First-principles data

Compound & Space group & System & Method & Remark & Result \\
\hline
Be(BF$_{4}$)F & P31c, #159 & - & r²SCAN & without LO-TO splitting & top zone-centre optical mode 1391 cm-1 \\
Cs$_{2}$CdF$_{4}$ (cesium cadmium fluoride) & I4/mmm, #139 & ion: F, by: vacancy, directions: 1 & a learned potential (on structures that it relaxed and DFT didn't) & - & F vacancy migration barrier from a machine-learned potential 0.33 eV \\
TlLuOS & P$\bar{3}$m1, #164 & - & HSE & - & computed E$_{gap}$ 2.18 eV \\
LiSr2FeN2 & P42/mnm & compare: mixture & RPBE & - & volume V from the Hammer–Hansen–Nørskov functional (RPBE) 18.99 Å3/atom; RPBE enthalpy of formation ΔH$_{f}$ at 0 K -0.390 eV per atom; largest magnetic moment on any atom in GGA-RPBE 2.31 μ_B \\